CdHgS2 in Cmmm by Stillinger-Weber (force field) -> energy relative to the composition-weighted average of HgS and CdS in their P42/mnm forms -0.240 meV/atom